Simulation summary

We ran SG4 on KIn4I5 (I4/m) and found that its electron band mass is 0.35 m_0.
We ran r²SCAN on KIn3F4 (Pm) and found that its electron band mass is 0.61 m_0.
When Ba3SSe2 (P-3m1) is calculated with GGA-PBEsol, the electron band mass is 0.40 m_0.
When Sr2AgSb (R-3m) is calculated with HSE06 (remark: doubtful: the gap is so narrow that the bands may be inverted), the electron band mass is 0.15 m_0.
We ran HSE06 on Ba4FeCuO6 (C2/m) (remark: doubtful) and found that its electron band mass is 0.59 m_0.
We ran MS2 on Ca4H5F3 (P-43m) and found that its electron band mass is 1.39 m_0.
When Rb2NaAgTiSe4 (C222) is calculated with AM05, the electron band mass is 1.28 m_0.
We ran HSE06 on Na2PdPtP2S8 (Fmmm) and found that its electron band mass is 0.55 m_0.